DFT results

Al₃Ir [P6₃/mmc], freestanding 0.39 nm thick membrane with (0001) surface orientation, made, conduction along [11-20] at 300 K, slab of 3 atomic layers cleaved to leave Al 1.32 Å above the underlying Al/Ir plane on each face
functional: PBEsol on rescaled r2SCAN geometries
remark: not checked against measurements; very sensitive to the Fermi level; run without spin, though it may be magnetic
width-normalised ballistic conductance for a chemical potential shift of -0.2 eV: 2.39 G₀/nm
width-normalised ballistic conductance for a chemical potential shift of -0.1 eV: 2.46 G₀/nm
width-normalised ballistic conductance for a chemical potential shift of +0.1 eV: 5.71 G₀/nm
width-normalised ballistic conductance for a chemical potential shift of +0.2 eV: 4.53 G₀/nm

wurtzite GaN with Zn on 25% of the cation sites and Sn on 25% of the cation sites, stress-free, one quasi-random Ga24Zn12Sn12N48 cell, uniform polarization reversal through the layered hexagonal structure
functional: PBEsol
remark: not checked against measurements
activation barrier for ferroelectric switching: 334.7 meV per formula unit
reaction energy of polarization switching, E_final − E_initial, without dopant rearrangement: 1.4 meV per formula unit

a shorted capacitor of tetragonal (P4mm) BaTiO3 (001) between Pt(001) electrodes, 17 cation planes thick, ending in BaO, fcc Pt strained to fit the film, abrupt single-domain model, with Ca in place of all the outermost cations at its top interface, polarized away from the top interface, planes counted from the interface that the polarization points away from
functional: r2SCAN+rVV10
remark: not checked against measurements
average Bader charge of the cations in cation plane 13: 1.56 e
average Bader charge of the cations in cation plane 14: 2.28 e
average Bader charge of the cations in cation plane 15: 1.57 e
average Bader charge of the cations in cation plane 16: 2.27 e
average Bader charge of the cations in cation plane 17: 1.54 e

gas-phase abstraction reaction between Ir(Me-amd)(CO)₂ and CH₃ producing Ir(CH₃NC(CH₂)NCH₃)(CO)₂ plus CH₄, Me-amd: N,N'-dimethylacetamidinate
functional: ωB97M-V//ωB97X-D3(BJ)
remark: this method missed its lab check on activation energies
H(TS) − H(separated reactants) at 298 K on the doublet (S = 1/2) surface: 39.8 kJ mol⁻¹

Ni₂Si [Pnma], one added atom of osmium, Ni-site kick-out, with the displaced Ni kept in the cell
functional: r2SCAN
partial charge on osmium from Bader analysis: -0.84 e
μ(Os): 0 μ_B
defect relaxation volume: 22.0 Å³
shortest Os-Si interatomic distance: 2.39 angstrom
shortest Os-Ni interatomic distance: 2.64 angstrom

electron-impact cracking of Cr(CO)₅(OH₂) gas to Cr(CO)₄(OH₂)⁺ + CO + 2e⁻
functional: r2SCAN-D4//ωB97X-D3(BJ)
remark: not checked against measurements; the double hybrid and the other functionals disagree; a ground state's spin is unsure
thermodynamic threshold energy at 0 K: 9.17 eV

α-quartz SiO₂ [P3₂21], C-Na pair (C_O–Naᵢ), charge 0, spin 1/2, about C1 symmetry, nucleus: Si with 3 O at 1.60 to 1.65 Å and 1 C at 1.85 Å, part of the defect, 1.85 Å from the atom with the most spin
functional: HSE06
remark: the isotropic part lacks core polarization
weakest principal silicon-29 hyperfine coupling: 40.0 MHz
²⁹Si principal hyperfine coupling constant (intermediate in magnitude): 43.0 MHz
²⁹Si principal hyperfine coupling constant of largest magnitude: 44.7 MHz

GaAs, Mg-O pair (Mg_Ga–O_As), global-minimum configuration found for each charge state
functional: HSE06
remark: a charge isn't stable at this strain
formation enthalpy change ΔH_f of the defect (q = -2, E_F = E_VBM) at +1.5% hydrostatic volumetric strain: 89 meV
ΔE_f at +2% biaxial strain in the (001) plane, lowest-energy defect orientation, q = -2, E_F = E_VBM: -247 meV
E_form(ε = +1%) − E_form(ε = 0), uniaxial σ ∥ [110], q = -2, E_F = E_V, lowest-energy orientation: -106 meV

surface-fluorinated (-111)-oriented monoclinic HfO₂ (fluorine areal density 18.3 nm⁻²), surface Hf atom (bonded to 4 F and O, and to 2 O of the adsorbate; 0.3 Å above the adsorbate-free surface's top heavy atom) beside intact adsorbed Si(OEt)4, θ = 0.76 nm⁻²
functional: HSE06 ΔSCF on r2SCAN+rVV10 geometries
remark: its lab check passed, but had no case like this; the surface is metastable, as it has a lower form; a bond of the surface opens; less sure for a transition metal in a compound
Hf 4f7/2 core-level shift with respect to the substrate line: 0.88 eV

substitutional B at the Si site near the interface between SiO₂ and the polar faces of 4H-SiC, 1.5 Å into the amorphous SiO2 from interface 2, the C face, (000-1), of 4H-SiC against SiO2, at a site bonded to 1 C + 3 O
functional: HSE06
remark: one site in one model; this method missed its lab check
isotropic part of the C-13 hyperfine tensor on the atom with the most spin, charge state 0: 87.7 MHz

amorphous In-Ga-Zn-O (In:Ga:Zn = 2:1:3), O atom (bonded to 2 Ga and 1 Zn; to 1 Ga and 2 Zn without the defect; 2.78 Å from the defect) at an O vacancy with one H 2.2 Å away (charge -1; as H on metal; the missing O was bonded to 1 Ga and 2 Zn; the metals nearest to the vacant site are In at 1.6 Å, In at 1.8 Å, Ga at 2.5 Å, Zn at 2.6 Å and Zn at 3.2 Å)
functional: r2SCAN
remark: not checked against measurements; a learned potential made the glass; the structure isn't a minimum in HSE06; metals trap two of the electrons, and in HSE06 such forms are almost never as stable as charge +1; includes a lasting rearrangement of the glass; without the cell's charged background, about 0.2 eV higher per unit of positive charge; with the core hole its sign may differ
initial-state O 1s core-level binding energy shift relative to the O average in the defect-free film: -0.33 eV
defect-induced initial-state shift in the O 1s binding energy of the same atom: 0.11 eV

bare (111)-oriented copper surface, C atom (bonded to 3 H and C; one of 6 alike) of intact adsorbed SiH2(NHtBu)2, θ = 0.67 nm⁻²
functional: PBEsol ΔSCF on r2SCAN+rVV10 geometries
remark: its lab check passed, but had no case like this; the hole is probably overscreened in this small cell; a charge-transfer final state, so the main line may lie higher
C 1s binding energy (referenced to the Fermi level, calibrated to one measured line): 285.38 eV

ZrSiO₄ [I4₁/amd], P-vacancy pair (P_Si–v_Zr), charge 0, spin 1/2, about C1 symmetry, nucleus: P with 4 O at 1.50 to 1.57 Å, part of the defect, 3.28 Å from the atom with the most spin
functional: PBEsol on HSE06 geometries
remark: this charge is never the stable one; the isotropic part lacks core polarization; in a test radical the isotropic part was over 25% off the all-electron value
³¹P Fermi contact hyperfine constant: -2.94 MHz
anisotropic part of the ³¹P hyperfine tensor, (A∥ − a_iso)/2: 0.56 MHz

Mo(110) with no preadsorbed species, band of the rock of CH2 bonded to C and three Mo (one mode per cell) at the reacting site after the step ZnEt2 → ZnEt* + Et*, 1.1 nm² per periodic cell
functional: PBEsol
remark: not checked against measurements; the product may have lower forms
I_IR per cell (E ⊥ surface): 0.0 km/mol

near-interface Ge dangling bond with two Si and one Ge back-bonds at SiO₂ on strain-relaxed Si₀.₅Ge₀.₅(001), 0.9 Å into the Si0.5Ge0.5 from interface 1, total charge 0, reaction: Ge• + HCl → Ge-Cl + H
functional: r2SCAN
remark: one path at one site in one model; the released atom ends up bonded, not free; an end point may not be fully relaxed; the path dips below its end; the products have a lower arrangement; not checked against measurements
ΔE_FS vs. DB⁰ + HCl(g): 0.46 eV

a-In-Zn-O (cation ratio In:Zn = 1:3), O atom (bonded to 4 Zn; 3.47 Å from the defect) at interstitial H (charge -1; as H on metal; nearest metals Zn at 1.6 Å, Zn at 1.7 Å, Zn at 2.8 Å, Zn at 3.1 Å and Zn at 3.2 Å)
functional: r2SCAN
remark: not checked against measurements; a learned potential made the glass; usually not the lowest form at this charge; includes a lasting rearrangement of the glass; without the cell's charged background, about 0.2 eV higher per unit of positive charge; with the core hole its sign may differ
initial-state O 1s core-level binding energy shift relative to the O average in the defect-free film: -0.03 eV
defect-induced initial-state shift in the O 1s binding energy of the same atom: -0.04 eV

a-ZrO₂/a-Al₂O₃ stack, O atom (bonded to 2 Al at 1.72 to 1.76 Å with an angle of 139°; 5.2 Å from the defect's centre; 5.5 Å into the amorphous Al2O3 from the interface) at an O vacancy (charge 0; 3.0 Å into the amorphous Al2O3 from the interface) in a stack
functional: HSE06 ΔSCF
remark: atoms' shifts narrowly missed their lab check; one small model of the interface
defect-induced shift in the O 1s binding energy of the same atom: 0.45 eV

F/H-terminated GaN(10-10) (F on every top Ga, H on every top N) with 8.1 HF nm⁻² adsorbed, 0.99 nm² slab cell
functional: r2SCAN+rVV10
remark: a rebuilt layer, which a real surface needn't reach
mean Bader charge before modification of surface Ga bonded to 1 F of the added atoms: 1.80 e
final-state mean Bader charge of surface gallium bonded to 1 added F: 1.88 e
⟨d(Ga–N)⟩ of the intact back bonds before modification for surface Ga bonded to 1 of the added F atoms: 1.939 angstrom
mean bond distance from surface Ga carrying 1 added F to its back-bonded N neighbours, intact bonds, after modification: 1.973 angstrom

amorphous In-Ga-Zn-O (In:Ga:Zn = 10:1:1), O atom (bonded to 2 In and 1 Ga; to 3 In and 1 Ga without the defect; 1.56 Å from the defect) at an O vacancy (charge +2; the missing O was bonded to 2 In and 1 Ga; nearest metals Ga at 1.3 Å, In at 2.4 Å, In at 2.5 Å, Zn at 2.9 Å and In at 3.3 Å)
functional: r2SCAN
remark: such values missed their lab check; a learned potential made the glass; includes a lasting rearrangement of the glass
electric quadrupole coupling constant C_Q of the O-17 nucleus: 4.13 MHz
EFG asymmetry parameter η: 0.88

(11-20) facet of α-AlF₃, reaction Al* + 3 F* + 3 Zn(C2H5)2(g) → Al vacancy + Al(C2H5)3(g) + 3 ZnF(C2H5)(g) at a top Al atom (originally bonded to 5 F), 1.39 nm² slab cell
functional: HSE06-D3(BJ)//r2SCAN+rVV10
remark: r2SCAN+rVV10 missed its lab check on which materials etch
energy of the overall reaction per atom removed: 6.13 eV

hydroxylated β-Ga2O3(010), with 5.8 terminal OH and 5.8 bridging OH per nm², C atom (in C2H6Al; bonded to 3 H and Al; C-Al 1.99 Å) of the adsorbed product of the step O-H* + AlMe3 → O-AlMe2* + CH4, coverage 0.73 per nm²
functional: HSE06 ΔSCF on r2SCAN+rVV10 geometries
remark: not checked against measurements; the product may have lower forms
C 1s CLS (reference: C bonded to 3 H and Al in TMAl gas): -1.51 eV

bare Ir(111), Cl atom (bonded to Si, and to Ir of the surface) of intact adsorbed SiCl2, coverage 0.98 per nm²
functional: RPBE ΔSCF on r2SCAN+rVV10 geometries
remark: its lab check passed, but had no case like this; at best metastable, as a reacted form is lower
Cl 2p3/2 binding energy (referenced to the Fermi level, calibrated to one measured line): 198.79 eV

Ti(C₆H₆)₂/C54-TiSi₂(111) (Si termination, H precoverage 13.2 nm⁻²), slab cell with a surface area of 1.82 nm²
functional: RPBE//rev-vdW-DF2
remark: the same calculation in rev-vdW-DF2 missed its lab check on clean surfaces; the surface itself rearranges; the layer rearranges into a lower form than its reference; the layer has a lower arrangement that the search missed; the search may have missed a lower arrangement of the layer; may include a further rebuilding of the surface; it binds differently on the clean surface
weakening of adsorption relative to the clean surface (positive if weaker): 0.06 eV

cleavage of surface-bound AlH into adsorbed Al and H atoms on the Al-terminated (100) facet of NiAl
functional: harmonic transition-state theory on rev-vdW-DF2
remark: this method missed its lab check on barriers
log10 of the forward rate coefficient in s⁻¹ at 200 °C: 8.7
log10 of the forward rate coefficient in s⁻¹ at 300 °C: 9.4
log10 of the forward rate coefficient in s⁻¹ at 400 °C: 10.0
log10 of the backward rate constant in site⁻¹ s⁻¹ at 300 °C and unit coverages: 7.2